Calculated properties

Crystal & Symmetry & Functional & Remark & Alloy formation enthalpy from the P4/nmm parent compounds CoPdSi and RuPdSi [meV/atom] \\
\hline
cobalt ruthenium palladium silicide (Co3RuPd4Si4) & #121 & r2SCAN+rVV10 & doubtful: the cell and its end members may not have kept one structure & -11.01 \\
cobalt ruthenium palladium silicide (CoRu3Pd4Si4) & #121 & BEEF-vdW & doubtful: it includes the strain energy of another functional's geometry & 9.135 \\